A C atom (bonded to 2 H, O and C) of intact adsorbed EtOH on fluorinated monoclinic HfO2(001), with 7.6 bridging F per nm² (coverage 0.95 per nm²) was studied in r²SCAN on r²SCAN+rVV10 geometries (remark: one of several forms of this termination; the surface is metastable, as it has a lower form), where its ground-state QTAIM charge of C equals 0.38 e, its final-state partial charge on C from Bader analysis, including the charge of the core hole equals -0.61 e and its Bader electron gain ΔN of the adsorbate in response to core ionization (overestimates the transferred charge) equals 0.12.